First-principles data

Formula; Space group; Method; E_form [eV/atom]
Cs6AgI5; C2/m; r2SCAN+rVV10; -1.43
Y12Fe2In3; I4/mmm; r2SCAN meta-GGA; -0.24